Calculated properties

With PET-MAD-S 1.6 (machine-learned potential), we obtain for Sn2Pb11Si [R3m] an elastic modulus C44 of 11.03 GPa, a polycrystalline Poisson's ratio ν (Hill average) of 0.338, an isotropic aggregate V_P of 2.550 km/s, a transverse sound velocity v_t of the polycrystalline aggregate of 1.263 km/s and a Θ_D (elastic) of 124.6 K. Calculations on rhombohedral Sb4Te2S [R-3m] with rVV10 yield an elastic modulus C44 of 24.73 GPa and a polycrystalline Poisson's ratio ν (Hill average) of 0.275. Calculations on MgCoNi2B [P4/mmm] with DFT-PBEsol yield an elastic modulus C44 of 72.55 GPa, a polycrystalline Poisson's ratio ν (Hill average) of 0.284, an isotropic aggregate V_P of 6.755 km/s, a transverse sound velocity v_t of the polycrystalline aggregate of 3.709 km/s and a Θ_D (elastic) of 553.9 K. With DFT-PBEsol, we obtain for W2CrMn [Fm-3m] an elastic modulus C44 of 121.4 GPa, a polycrystalline Poisson's ratio ν (Hill average) of 0.318, an isotropic aggregate V_P of 5.678 km/s, a transverse sound velocity v_t of the polycrystalline aggregate of 2.932 km/s and a Θ_D (elastic) of 413.2 K.